Simulation summary

| compound | space group | theory | computed energy band gap [eV] |
|---|---|---|---|
| SrCdSn2O6 | R3 | DD-r2SCANH with spin-orbit coupling | 3.90 |